Calculations on InOBr (Pmmn) with r²SCAN+rVV10 yield a magnetization M of 0.00 μB/atom. Calculations on BiAc2I2 (R-3m) with r²SCAN+rVV10 yield a magnetization M of 0.00 μB/atom. Calculations on Ir3ZrB4 (P6_3/m) with r²SCAN yield a magnetization M of 0.00 μB/atom. With r²SCAN, we obtain for anti-ThCr2Si2-type BiLa2O2 a magnetization M of 0.00 μB/atom. Calculations on Cu5CaSb (P2_1/m) with r²SCAN yield a magnetization M of 0.00 μB/atom. Calculations on TiS (P-6m2) with r²SCAN yield a magnetization M of 0.00 μB/atom. Calculations on RhAg3Br6 (P2_1/c) with r²SCAN yield a magnetization M of 0.00 μB/atom. With r²SCAN, we obtain for Ru2EuP2 (I4/mmm) a magnetization M of 1.37 μB/atom. With r²SCAN+rVV10, we obtain for Hf2N2S (Immm) a magnetization M of 0.00 μB/atom. Calculations on Zr4RbN5 (R-3m) with r²SCAN+rVV10 yield a magnetization M of 0.00 μB/atom. Calculations on HoInCl6 (R-3) with r²SCAN+rVV10 (remark: 4f moments left out) yield a magnetization M of 0.00 μB/atom. Calculations on Al4GeAs4O18 (Cmm2) with r²SCAN yield a magnetization M of 0.00 μB/atom.